DFT results

Q: What does PBE+D3(BJ) give for Sb4S4BrI3 (Pm) (-0.5% uniaxial strain parallel to [001])?
A: The total energy per atom referenced to zero strain is 0.065 meV atom⁻¹ and the axial stress under uniaxial loading (tensile positive) is -0.126 GPa.

Q: What does LDA give for SiZrO4 (I-4m2) (-3.6% isotropic strain within the (001) plane)?
A: The calculated energy band gap is 3.22 eV.
In experiments on unstrained SiZrO4 (body-centred tetragonal, I41/amd), the band gap is 6.5 eV (approximate experimental value).

Task: estimate the PBEsol result for ordered Ge0.2Si0.8 (R3m) (+0.75% isotropic strain within the (0001) plane).
Answer: V/N 20.8 Å^3/atom

Task: estimate the SevenNet-l3i5 (machine-learned potential) result for Nb2LaInO7 (I-4m2).
Answer: V/N 16.7 Å^3/atom

Q: What does PBE give for Ti2ZrHf2N5 (R-3m)?
A: The lattice parameter along the a axis is 3.153 angstrom, the c is 38.25 angstrom, the ρ is 9.290 g/cc, the mean nearest-neighbour (NN) spacing is 2.204 angstrom, the shortest N–neighbor distance in the first coordination shell is 2.170 angstrom and the maximum first-shell bond length around nitrogen is 2.266 angstrom.

Q: What does r2SCAN give for PbPdAg2O4 (I-4m2) (under an applied pressure of 1.5 GPa)?
A: The calculated energy band gap is 0.00 eV.

Q: What does revPBE+SOC give for Mo2AlC MAX phase (P63/mmc) (at 3 GPa)?
A: The DOS near E_F (about ±0.2 eV) is 0.502 states/eV per atom.

Task: estimate the PET-MAD-S 1.6 (machine-learned potential) result for anti-CdCl2-type cesium oxide (-1.2% isotropic strain within the (0001) plane) (remark: doubtful: it relaxed to a cell whose proportions differ from the given one's by over 8%).
Answer: total energy per atom referenced to zero strain 0.452 meV atom⁻¹ and ⟨σ_∥⟩ (tension positive) -0.182 GPa